At the DD-r2SCAN level, Os on Ti's site in tetragonal SrTiO3 (I4/mcm) (net spin 2 μB at charge 0 and 1 μB at charge -1) (remark: depends on the cell's size; may include a distortion of the host itself) shows a generalised configuration coordinate offset ΔQ between the 0 and -1 charge states of 1.49 amu^½ Å and a maximum displacement of any atom between the q = 0 and q = -1 geometries of 0.07 Å.
According to rev-vdW-DF2, an ordered monolayer of the thiol C7H8S (R-SH → RS* + H*, R = benzyl, H* on a surface anion) on TiO2(101) (anatase, clean surface) (5.17 molecules per nm², 2 per cell) (remark: this kind of calculation missed its lab check; protons moved, so the layer isn't quite the equation's product) has a monolayer thickness d between the uppermost atoms of the uncoated substrate and of the molecules, neglecting H of 6.9 Å.
According to PBEsol ΔSCF on r2SCAN geometries, a Ru atom (bonded to 11 Ru at 2.64 to 2.73 Å and 1 Al at 2.77 Å; bonded to the added Al; 2.0 Å into the electrode from the electrode's outer plane) at Al on Ru's site (in the electrode's outer plane) in a stack of Ru(0001)/a-SiO2/Ru(0001) stack with 1.1 extra O atoms per nm² (remark: atoms' shifts narrowly missed their lab check; one small model of the interface) has a Ru 3d binding energy relative to gas-phase RuO4 (solid referenced to the Fermi level, gas to the vacuum level) of -14.73 eV, a Ru 3d core-level shift relative to the mean binding energy inside the defect-free electrode of -0.14 eV, an initial-state contribution to the Ru 3d core-level shift relative to the mean line position inside the electrode without the defect of -0.09 eV and a Ru 3d BE shift due to core-hole screening, relative to the mean line inside the electrode with the defect absent of -0.05 eV.
At the DFT-PBEsol level, Ti_2 on unpassivated Ge(100) p(2×2) (buckled-dimer reconstruction) (lowest form found, including any reaction with the surface) (remark: the same calculation in r2SCAN+rVV10 missed its lab check; it reacts with the surface, and a lower structure may well be missing) shows an excess energy per atom relative to the bulk metal of 0.05 eV and a binding energy per atom relative to free atoms (positive = bound) of 5.77 eV.
At the DFT (r2SCAN) level, vacant O site near the boundary between non-crystalline Al2O3 and non-crystalline InGaZnO4 (2.5 Å into the amorphous InGaZnO4 from interface 2) (remark: one site in one model; one charge is only metastable; the glass itself may hold the carrier; the defect moves or rebonds away from this site; a lower state of another sort isn't counted; a lower structure may be missing; the same calculation in HSE06 missed its lab check) shows a +2/0 CTL referenced to the VBM of amorphous InGaZnO4 of 2.04 eV.
At the r2SCAN on HSE06 geometries level, Cr on the Ga site in cubic GaAs (charge 0, spin 3/2, about C3v symmetry, nucleus: Cr with 4 As at 2.46 to 2.47 Å, part of the defect and with the most spin) (remark: transition-metal guests' couplings missed their lab check; the orbital term is left out, and may be large; in a test radical the isotropic part was over 25% off the all-electron value) shows an isotropic ⁵³Cr hyperfine coupling constant of 1.96 MHz and a chromium-53 anisotropic hyperfine coupling T (A∥ = a_iso + 2T) of -3.62 MHz.
At the LC-ωPBE-D3(BJ)/SMD//B3LYP-D4 level, the aqueous cleavage of the Hf-N bond of Hf(OH)3-NHHf(OH)3 (a cluster model of the oxidised surface of a nitride of Hf) by H2O2 (keeping its O-O bond) (3 further explicit waters, etchant at 1 mol/L, a path on which the metal first binds the new group) (remark: this method missed its lab check; the change with temperature is unreliable; the metal has fewer neighbors than in many solids, so may react far more easily than its film; the metal may hold too few waters; ωB97M-V's barriers on metals are below measured ones; forms with a further bridge, which can be much lower, were left out) shows a log10 of the Eyring rate constant per bond (s⁻¹) at 80 °C and 1 M etchant of 2.3.
According to TASK on r2SCAN geometries, Mo_Zn-doped Zn2SnO4 (P4122) at 12.5% site fraction, 3.1×10²¹ Mo/cm³ (periodic array of neutral dopants, site beside 6 O, at the undoped r2SCAN lattice, no spin-orbit coupling) (remark: not checked against measurements) has a net magnetisation per impurity atom of 3.01 Bohr magnetons, a site-projected magnetic moment of Mo of 2.62 Bohr magnetons and a magnetic moment μNN on the neighbors of Mo of 0.01 Bohr magnetons.
At the binary-encounter-Bethe (BEB) theory on G0W0 levels//ωB97X-D3(BJ) level, gaseous RhOF2 (name: difluorooxorhodium) (remark: not checked against measurements) shows a σ_ion (total, electron impact, 12 eV) of 0.0335 Å², a σ_ion (total, electron impact, 15 eV) of 0.434 Å², a σ_ion (total, electron impact, 20 eV) of 1.96 Å², a σ_ion (total, electron impact, 30 eV) of 4.59 Å², a σ_ion (total, electron impact, 50 eV) of 7.24 Å² and a σ_ion (total, electron impact, 70 eV) of 8.27 Å².
At the DD-PBE0 level, substitutional F on the O site in amorphous In-Zn-O (In:Zn = 1:5) (mean over sites) (remark: a learned potential made the glass; not checked against measurements; a lower hop is often missed; one hop doesn't show how mobile it is; the sites that gave a value needn't be typical) shows a lowest single-hop migration barrier of F, charge +1 of 1.61 eV.
According to DFT (r2SCAN), Ti_Al substitutional defect at the coincidence-site interface of NiAl(110) and Ta-terminated WC-structured TaN(0001) (most stable site, one solute atom per 1.51 nm², matched at 13:20 surface cells, rotated by 16.1°, TaN strained by 1.5% and -0.6%) (remark: an idealized interface, with no sites tried inside the TaN) has a smallest Ti-Ni spacing around the Ti solute of 2.41 Å, a smallest Ti-Al spacing around the Ti solute of 2.85 Å and a Voronoi volume of the Ti solute of 12.2 Å³.
According to r2SCAN+rVV10, the etch step *AlCl + Cl2(g) → *AlCl-Cl + Cl (on 1 Al), where Cl is shared with Al (Cl2 splitting its Cl-Cl bond; once the site has reacted with 1 Cl2) on unpassivated AlN(10-10) surface (0.93 nm² cell) (remark: the saddle covers only a later part of the step) has a Al-Cl distance at the transition state (a bond that the reaction forms) of 2.87 Å and a scissile Cl–Cl bond length in the transition-state geometry of 4.16 Å.